compound  space group  system  functional  remark  result
tetragonal AlInSe₂  I4/mcm  for T = 300 K  r2SCAN+rVV10  -  phonon thermal conductivity 2.8 W/(m K); k_L (no isotope scattering) 2.9 W/(m K); lattice thermal conductivity κ_L for 100 nm grains 2.4 W/(m K); lattice thermal diffusivity 1.9 mm²/s; heat capacity at constant volume (C_v) 1.53 MJ/(m³ K); heat-capacity-weighted relative anharmonic linewidth (% of phonon frequency) 3.2
hexagonal ZnKAs  P6₃/mmc  for T = 600 K  r2SCAN+rVV10  -  κ_L,a 2.6 W/(m K); κ_L along b 2.6 W/(m K); κ_ph ∥ c 0.76 W/(m K)
Mn2Co21B6  Fm-3m  at 600 K  DFT (r2SCAN)  metallic, and in good metals electrons carry most of the heat; the lattice part leaves out scattering by electrons, so may be too high  phonon thermal conductivity 3.0 W/(m K); k_L (no isotope scattering) 3.0 W/(m K); lattice thermal conductivity κ_L for 100 nm grains 2.5 W/(m K); lattice thermal diffusivity 0.73 mm²/s; heat capacity at constant volume (C_v) 4.08 MJ/(m³ K); heat-capacity-weighted relative anharmonic linewidth (% of phonon frequency) 2.8
orthorhombic AgLaBaTe₂S  Cmcm  for T = 600 K  r2SCAN+rVV10  -  κ_L,a 1.1 W/(m K); κ_L along b 0.79 W/(m K); κ_ph ∥ c 1.0 W/(m K)